[RPBE] Al diffusion along the Ir(111)/Ti-terminated TiN(111) coincidence interface, 16:13 supercell match, relative rotation 13.9°, with the strain (0.8% and 0.8%) applied to TiN (remark: the same calculation in r2SCAN missed its lab check; an idealized interface; metastable, as the host can rebuild around the defect): migration energy of the substitutional aluminum–iridium vacancy complex along [-101] = 2.45 eV, migration energy of the substitutional aluminum–iridium vacancy complex along [1-21] = 2.45 eV